Simulation summary

compound; space group; functional; CIE L*; CIE a*; b*; chroma C*
SrLa2AlN; P4/mmm, no. 123; r2SCAN+rVV10; 76; 2; 4; 4
Ni2CuZn; I4/mmm, no. 139; r2SCAN; 81; 0.00; 5; 5
La2Ir5P2; P4/mmm, no. 123; r2SCAN; 79; 2; 4; 4
Ca2Pd3Ge2; Pmma, no. 51; r2SCAN; 80; 2; 11; 12
Ti6O; Cmmm, no. 65; r2SCAN; 81; -1; 2; 3
Hf2CuGa3; R-3m; r2SCAN; 75; 0.00; 1; 1
SrMg11Zn; C2/m, no. 12; r2SCAN; 93; 0.00; 0.00; 0.00
La4SnGeTe2; P2/m, no. 10; r2SCAN+rVV10; 66; -2; -1; 2
Y3Mg2Au3Zn; Amm2, no. 38; r2SCAN; 83; -4; 4; 6
HfMo2Be9; R-3m, no. 166; r2SCAN; 81; 1; 2; 2
BiSb2As; R3m, no. 160; r2SCAN+rVV10; 81; -2; -5; 5
YIr2Al5; Immm, no. 71; r2SCAN; 81; 1; 2; 2
Au6Zn2Ga; C2/m, no. 12; r2SCAN; 89; 0.00; 7; 7
BaYPd2As2; P-3m1, no. 164; r2SCAN; 73; -7; 19; 20
Nb4GaC2N; P-6m2, no. 187; r2SCAN; 76; -2; 2; 2
BaPt3Ga4; P4/mmm, no. 123; r2SCAN; 82; -4; 7; 8
Y2Cu3AgGa4; P-4m2, no. 115; r2SCAN; 79; 9; 7; 11
CaGa; Cmcm; r2SCAN; 79; 5; 4; 6
Ba4PtCu3; Pmm2, no. 25; r2SCAN; 73; 3; 4; 5
MnCoAl2; I4/mmm, no. 139; r2SCAN; 78; 3; 2; 3
Mn6Ga2N; P4/mmm, no. 123; r2SCAN; 73; 5; 3; 6
Sc2Pt2Ag; P4/mbm, no. 127; r2SCAN; 75; 4; 4; 6
Sr4Ag2Ga; R-3m, no. 166; r2SCAN; 81; 4; 13; 13
TiTa3Mo2; P4/mmm, no. 123; r2SCAN; 78; 2; 3; 4